Simulation summary

Task: estimate the r²SCAN ΔSCF on r²SCAN+rVV10 geometries result for a C atom (bonded to 2 H and C, and to 2 Ru of the surface) of intact adsorbed (2,4-dimethylpentadienyl)(ethylcyclopentadienyl)ruthenium on clean (0001) surface of ruthenium (surface coverage 0.99 nm⁻²) (remark: not checked against measurements; partly dissociated, with a bond stretched by over 18%).
Answer: core-level C 1s binding-energy shift (relative to C bonded to 2 H, C and Ru in gaseous Ru(EtCp)(dmpd), after adding the adsorbate-free surface's work function) 0.35 eV, initial-state part of the C 1s shift (relative to C bonded to 2 H, C and Ru in gaseous Ru(EtCp)(dmpd), after adding the adsorbate-free surface's work function) 2.82 eV and final-state (screening) part of the C 1s shift (relative to C bonded to 2 H, C and Ru in gaseous Ru(EtCp)(dmpd), after adding the adsorbate-free surface's work function) -2.47 eV